DFT results

transition-state theory on optB88-vdW//r2SCAN+rVV10 (no better than guessing on published processes) run on bare W(110) versus AlN(0001), with NH2 on three in four of the top Al atoms and NH3 on the rest, initial uptake of tetrakis(dimethylamido)hafnium after the inhibitor trimethoxy(propyl)silane (100 Pa; a layer with a one-molecule gap in each cell wherever it stays), precursor at 10 Pa (remark: r2SCAN+rVV10 missed its lab check on sticking probabilities; first steps on ideal surfaces, not a film's selectivity; this approach missed its lab check on selectivity) finished: log10 of the uptake rate on W(110) over that on AlN (150 °C) = 7.1